Simulation summary

## the gas-phase oxidative addition RhCl(CO)2 + HBr → RhHBrCl(CO)2
ωB97M-V//ωB97X-D3(BJ) results
Eckart tunneling coefficient of the highest-lying transition state at 100 °C: 1
Eckart tunneling coefficient of the highest-lying transition state at 200 °C: 1
Eckart tunneling coefficient of the highest-lying transition state at 300 °C: 1
Eckart tunneling coefficient of the highest-lying transition state at 400 °C: 1

## gas-phase insertion TaH3Cp2 + SiHCl → TaH2(SiH2Cl)Cp2
ωB97M-V//ωB97X-D3(BJ) results
Eckart tunneling coefficient of the highest-lying transition state at 100 °C: 1
Eckart tunneling coefficient of the highest-lying transition state at 200 °C: 1
Eckart tunneling coefficient of the highest-lying transition state at 300 °C: 1
Eckart tunneling coefficient of the highest-lying transition state at 400 °C: 1

## gas-phase oxidative addition of CH<sub>3</sub>OH to Pt(CH<sub>3</sub>)<sub>2</sub>(CO) to form PtH(CH<sub>3</sub>O)(CH<sub>3</sub>)<sub>2</sub>(CO)
ωB97M-V//ωB97X-D3(BJ) results
Eckart tunneling coefficient of the highest-lying transition state at 100 °C: 1.6
Eckart tunneling coefficient of the highest-lying transition state at 200 °C: 1.3
Eckart tunneling coefficient of the highest-lying transition state at 300 °C: 1.2
Eckart tunneling coefficient of the highest-lying transition state at 400 °C: 1.1

## vapor-phase conversion of RhCl3 and BBr3 into RhBrCl2 and BBr2Cl by exchange of ligands
ωB97M-V//ωB97X-D3(BJ) results
Eckart tunneling coefficient of the highest-lying transition state at 100 °C: 1
Eckart tunneling coefficient of the highest-lying transition state at 200 °C: 1
Eckart tunneling coefficient of the highest-lying transition state at 300 °C: 1
Eckart tunneling coefficient of the highest-lying transition state at 400 °C: 1